Task: estimate the WC result for Ga-site Zn in Ga$_2$Si$_2$O$_7$ (C2/m, no. 12) (1-in-8 replacement).
Answer: theoretical widest gap near the Fermi level 3.631 eV and theoretical gap between filled and empty levels 0.000 eV

Q: What does HSE06 give for In-site Si (site 1 of 2) in MgIn$_2$HfO$_6$ (R3, no. 146) (1-in-8 replacement)?
A: The theoretical widest gap near the Fermi level is 3.909 eV and the theoretical gap between filled and empty levels is 0.000 eV.